Simulation summary

Task: estimate the r²SCAN result for the Sc-Cr-Zn compound ScCrZn4 (F-43m, no. 216).
Answer: μ0M 0.38 T and spin polarisation at the Fermi level -83 %

Task: estimate the r²SCAN result for AmIrH6 (R-3m).
Answer: μ0M 0.99 T and spin polarisation at the Fermi level 100 %